- lithium aluminum niobium oxide (Li7AlNb2O10) [P-1], (1-13) facet: DFT (r2SCAN) surface energy σ 0.92 J m-2
- Zr2InCBi [P-3m1]: r2SCAN+rVV10 cell volume per atom 21.4 Å3/atom
- RbAu(OH)4 [Amm2]: DFT (r2SCAN) shear modulus G 11 GPa, Young's modulus 29 GPa
- Co-Ru-Al compound Co3RuAl4 [R-3m]: DFT (r2SCAN) shear modulus G 138 GPa, Young's modulus 337 GPa
- ThNp3O8 [Pm-3m]: DFT (r2SCAN) crystal density 10.84 g/cm3, E_compound − E_competing phases 12 meV atom⁻¹, atomization energy per atom 7.28 eV per atom
- U-Ni-Zn compound UNi2Zn3 [Imm2]: DFT (r2SCAN) net magnetization 0.00 μ_B/atom
- LaB3N4 [P-62c]: r2SCAN+rVV10 bulk modulus B_0 252 GPa
- Ni20As17Te8 [P-3m1]: DFT (r2SCAN) net magnetization 0.00 μ_B/atom
- cerium orthoniobate (CeNbO4) [I41/amd]: DFT (r2SCAN) (remark: the magnetic order is undecided) net magnetization 0.17 μ_B/atom
- zirconium nitride (Zr2N) [I41/amd], (101) facet: DFT (PBEsol) surface energy σ 2.34 J m-2
- W9C10 [P-6], no spin: DFT (r2SCAN) crystal density 15.07 g/cm3, atomization energy per atom 7.85 eV per atom, density of states at the Fermi level 0.199 per eV per atom
- scandium rhodium antimonide (ScRh2Sb) [I4/mmm], (112) facet: DFT (r2SCAN) electron work function 3.93 eV
- Sc5Ni3 [P4/ncc], (211) surface: DFT (r2SCAN) (remark: on (211), C next to Sc, H to Ni and Sc) DFT-r2SCAN reaction barrier for CH4 dissociation starting from the free molecule and clean surface 0.37 eV, r2SCAN CH4* dissociation barrier 0.63 eV, r2SCAN transition-state energy for CH4 dissociation 0.37 eV, E_FS(CH4 dissociation, adjacent fragments, r²SCAN) -1.26 eV
- hafnium niobium sulfide (HfNb3S2) [Pmma]: r2SCAN+rVV10 calculated bandgap 0.00 eV
- WMoTeSe3 [Pm]: hybrid DFT (HSE06) calculated bandgap 1.08 eV
- YFe3GaB [P6/mmm]: DFT (r2SCAN) crystal density 6.82 g/cm3, E_compound − E_competing phases 92 meV atom⁻¹, atomization energy per atom 4.81 eV per atom, density of states at the Fermi level 0.33 per eV per atom